| formula | symmetry | theory | remark | highest optical phonon frequency at Γ [1/cm] |
|---|---|---|---|---|
| molybdenum zirconium titanium nitride (MoZr<sub>2</sub>TiN<sub>4</sub>) | Cmmm | DFT-PBEsol | without LO-TO splitting | 616 |